Computed values

Within r²SCAN, Ga$_{3}$Nb$_{4}$Ti$_{2}$C$_{3}$ (C2/c) is found to have an ω$_{p}$ of 3.47 eV, an RMS Fermi velocity of 4.37 ×10⁵ m/s, a product of electrical resistivity ρ and carrier mean free path λ of 20.0 ×10⁻¹⁶ Ω m², a minimum plasma frequency of 2.68 eV, a maximum Drude plasma frequency of 3.82 eV and a ρλ along the most favorable axis of 17.4 ×10⁻¹⁶ Ω m².
MnNb$_{3}$Ta$_{4}$ (P4/mmm) was studied in r²SCAN, where its Bader partial charge averaged over Ta sites equals 0.10 e, its Bader partial charge averaged over Nb sites equals 0.10 e and its Bader partial charge averaged over Mn sites equals -0.68 e.